First-principles data

At the r²SCAN level, orthorhombic perovskite neodymium scandate shows a zz component of the Sc electric-field-gradient tensor in its principal axis system of -0.82 ×10²¹ V/m², a ηQ(Sc) of 0.86, a Sc quadrupolar coupling magnitude of 4.38 MHz and a highest-frequency Sc NQR line of 0.864 MHz.
At the r²SCAN level, CuSrSbS3 in Pbam shows a mh* (∥ c) of 1.4 m_e, a hole effective mass along b of 1.4 m_e and a mh* (∥ a) of 5.9 m_e.
At the r²SCAN level, orthorhombic UB2C shows an unscreened plasma frequency of 2.72 eV, an rms Fermi velocity ⟨v_F²⟩^(1/2) of 2.73 ×10⁵ m/s, a figure of merit ρ0λ of 19.5 ×10⁻¹⁶ Ω m², a lowest plasma frequency ωp of 1.70 eV, a largest intraband plasma frequency of 3.62 eV and a product of resistivity and electron mean free path along the most favourable axis of 12.3 ×10⁻¹⁶ Ω m².
According to r2SCAN+rVV10, ZnInGaTe3S in P1 has a ΔHf of -0.53 eV atom⁻¹.
At the r2SCAN+rVV10 level, RbCuUSe4 in P21/m shows an average volume per atom of 25.9 Å³/atom.
At the r2SCAN+rVV10 level, (H3O)Cl in R3m shows an in-plane electron effective mass m*ab of 0.40 m_e and an effective mass of electrons along the crystallographic c axis of 0.48 m_e.
At the r2SCAN+rVV10 shifted to the HSE06 gap level, KLi2NpBr6 in R3 shows a threshold energy for direct absorption of 1 per micrometer of 4.04 eV, a calculated absorption edge offset above Eg of 0.20 eV, a threshold energy for direct absorption of 10 per micrometer of 5.16 eV, an optical absorption coefficient for vertical transitions at a wavelength of 589 nm of 0.00 per μm and a theoretical maximum power conversion efficiency of a 0.5 μm thick solar cell from direct absorption of 0.1 %.
According to r2SCAN shifted to the HSE06 gap, Al2BiBO6 in C2/c has a threshold energy for direct absorption of 1 per micrometer of 5.10 eV, a calculated absorption edge offset above Eg of 0.43 eV, a threshold energy for direct absorption of 10 per micrometer of 5.30 eV, an optical absorption coefficient for vertical transitions at a wavelength of 589 nm of 0.00 per μm and a theoretical maximum power conversion efficiency of a 0.5 μm thick solar cell from direct absorption of 0.0 %.
According to r²SCAN, NpY2Na3S6 in C2/m has an electron effective mass of 0.64 m_e.
According to r²SCAN, Ge2P2S6 in P21/c has a r2SCAN-calculated gap in the absence of spin-orbit effects of 2.27 eV.
At the r²SCAN level, Sr2RhCu3Sb4 in P-4m2 shows a maximum ρλ over the transport axes of 50.8 ×10⁻¹⁶ Ω m².
According to r²SCAN, TaCa3O6 in R-3 has a magnitude of the O spin magnetic moment with spin-orbit coupling of 0.16 Bohr magnetons and a net spin magnetic moment including spin–orbit interaction of 1.00 μB per formula unit.
According to r2SCAN+rVV10, CeCsSiS4 in Pnma has a per-atom electron population of the occupied Cs(5p) states of 6.0, an occupied Cs 5p band center relative to the valence band maximum of -8.84 eV, a per-atom electron population of the occupied Ce(5d) states of 1.7, a per-atom electron population of the occupied Ce(4f) states of 1.2, an occupied Ce 4f band center relative to the valence band maximum of -0.34 eV and a per-atom electron population of the occupied Si(3p) states of 2.2.
At the r²SCAN level, Mg2Co3MnS8 in R-3m shows a magnetization M of 0.28 μB/atom.
According to r2SCAN+rVV10 shifted to the HSE06 gap, ScSeAt in Pmmn has a static refractive index n(0) of 2.60, a clamped-ion dielectric permittivity ε(∞) of 6.74, a refractive index n (λ = 589 nm) of 2.98, a double refraction at long wavelengths of 0.174, a birefringence at 589 nm of 0.328 and a threshold energy for direct absorption of 1 per micrometer of 2.30 eV.
According to r2SCAN+U, Rb2UBr6 in Fm-3m has an average volume of rubidium atoms by Bader partitioning of 32.3 Å³, an average volume of uranium atoms by Bader partitioning of 19.8 Å³ and an average volume of bromine atoms by Bader partitioning of 41.9 Å³.
At the r2SCAN+rVV10 shifted to the HSE06 gap level, HfLiCsSe3 in Cmcm shows a static refractive index n(0) of 2.53, a clamped-ion dielectric permittivity ε(∞) of 6.41, a refractive index n (λ = 589 nm) of 2.87, a double refraction at long wavelengths of 0.307, a birefringence at 589 nm of 0.623 and a threshold energy for direct absorption of 1 per micrometer of 1.95 eV.
According to r2SCAN+rVV10, HgSr3Br8 in R-3m has an in-plane electron effective mass m*ab of 0.43 m_e and an effective mass of electrons along the crystallographic c axis of 0.53 m_e.
At the r²SCAN level, MnSc3C4 in Immm shows a maximum ρλ over the transport axes of 109 ×10⁻¹⁶ Ω m².
According to r²SCAN, ZrSc5Y2 in Pbam has a per-atom electron population of the occupied Y(4d) states of 2.4, a band center ε_4d − EF of occupied Y states of -1.05 eV, a per-atom electron population of the occupied Sc(3d) states of 1.7, a band center ε_3d − EF of occupied Sc states of -0.84 eV, a per-atom electron population of the occupied Zr(4d) states of 3.2 and a band center ε_4d − EF of occupied Zr states of -0.92 eV.
According to r²SCAN, Ce2SrRaO6 in P21/m has a ΔHf of -3.38 eV atom⁻¹.
According to r²SCAN, La2Pd4Ge3Si in P-4m2 has an average volume per atom of 19.2 Å³/atom.
According to r²SCAN, V2GdO4 in C2 has a Curie–Weiss temperature of -103 K.
At the r²SCAN level, VFe3Ga in Cmcm shows an on-site magnetic moment m_V of -1.32 Bohr magnetons.